Computed values

interstitially incorporated Cu in amorphous Sc2O3, charge 0, mean over cells by DFT-r2SCAN (remark: a learned potential made the glass; charge or spin leaves the guest in some cells) => Bader charge of Cu at the migration saddle point 0.62 e, net spin moment at the transition state of migration 1 μB, first-neighbor distance of Cu at the saddle point for migration 1.95 Å, elastic strain energy of the glass network at the migration transition state 1.87 eV
Ti3SiC2 in P6_3/mmc, Cu diffusion by exchange with a vacancy, on Si's site, paired with a vacancy of Si by DFT-r2SCAN => Bader charge on Cu in the most stable configuration -0.81 e, m_Cu, lowest-energy state 0.0 μB, relaxation volume in the lowest-energy state 2.6 Å3, shortest Cu–Si interatomic distance in the most stable configuration 2.70 Å, shortest Cu–Ti interatomic distance in the most stable configuration 2.71 Å
TiC in Fm-3m, Cu on Ti's site by DFT-r2SCAN => Bader charge on Cu 0.78 e, magnetic moment on the Cu atom 0.0 μB, Ω_rel -0.8 Å3, minimum Cu-C distance 2.18 Å
single Cu impurity atom in low-density glassy SiO2, charge +1, mean over cells by DFT-r2SCAN (remark: the glass is a bond-switching model) => Bader charge of copper (Cu) at the beginning of the diffusion hop 0.74 e, total magnetisation at the starting point of the migration path 0 μB, first-neighbor distance of Cu at the starting point of the migration path 1.93 Å, strain energy of the amorphous host at the initial state of the hop 0.54 eV
interstitially incorporated Cu in amorphous Ti42Si8N50, relaxed from the largest voids, mean over sites by DFT-r2SCAN (remark: a learned potential made the glass) => atoms-in-molecules (AIM) charge on Cu in its relaxed site 0.26 e, V_B(Cu), relaxed site 13.7 Å3, on-site magnetic moment of copper in its relaxed configuration 0.0 μB, nearest-neighbor distance of Cu in the relaxed structure 1.95 Å
bare Cu(111), surface Cu atom (bonded to 9 Cu, and to Cl of the adsorbate; 0.1 Å above the adsorbate-free surface's top heavy atom; one of 2 alike) beside intact adsorbed MoO2Cl2, coverage 1.14 per nm² by r2SCAN on r2SCAN+rVV10 geometries (remark: partly dissociated, with a bond stretched by over 18%; at best metastable, as a reacted form is lower) => ground-state partial charge on Cu from Bader analysis 0.14 e, Bader charge on core-ionised Cu, counting the hole's positive charge 0.64 e, initial-state Cu 2p3/2 CLS range over like atoms (max − min) 0.06 eV
Ta5N6 in P6_3/mcm, Cu interstitial defect by DFT-r2SCAN => Bader charge on Cu 0.77 e, magnetic moment on the Cu atom 0.0 μB, Ω_rel 4.8 Å3, minimum Cu-N distance 2.18 Å
Cu adatom on free-standing 1L 1H-MoS2 with a MoS6 nanopore (one Mo and all six S bonded to it absent), where it lands by r2SCAN+rVV10 => Bader charge of Cu -0.13 e, Hirshfeld magnetic moment of Cu 0.25 μB, total magnetisation 5 μB, minimum Cu–Mo distance 2.99 Å
substitutional Cu on the Hf site in amorphous Hf41Si11N48, mean over sites by DFT-r2SCAN (remark: a learned potential made the glass) => Bader charge of Cu 0.23 e, V_Bader(Cu) 13.7 Å3, magnetic moment on Cu 0.0 μB, distance between Cu and the closest atom 2.00 Å
single copper atom on free-standing graphene with a V2(555-777) defect, where it lands by r2SCAN+rVV10 => Bader charge of Cu 0.62 e, Hirshfeld magnetic moment of Cu 0.00 μB, total magnetisation 0 μB, minimum Cu–C distance 2.12 Å
NbB2 in P6/mmm, Cu migration by the interstitial mechanism by DFT-r2SCAN => Bader atomic charge of copper in the transition-state configuration -0.22 e, local magnetic moment on Cu in the transition state 0.0 μB, saddle-point relaxation volume 18.3 Å3, nearest copper-boron distance at the transition state 1.89 Å, nearest copper-niobium distance at the transition state 2.16 Å
an extra Cu atom in amorphous SrTiO3, charge +1, mean over cells' lowest sites by DFT-r2SCAN (remark: a learned potential made the glass) => Bader charge of Cu 0.58 e, total magnetisation 0 μB